Calculated properties

crystal  system  functional  remark  dopant segregation energy with respect to the film centre (negative if favourable) [eV per N]
slab model of the tetragonal HfO2 (101) surface (P42/nmc, free-standing, 6 cation layers)  indexed on a 3.6 × 3.6 × 5.2 Å cell, bare, doped with 1 N for O and 1 F for O per 45 Å² cell, dopants in the outermost cation layer  one-shot HSE06 on r2SCAN+rVV10 orbitals and geometries  the same calculation in r2SCAN+rVV10 missed its lab check; the doped film is only metastable; the doped film is only metastable with the dopants in the middle  -1.003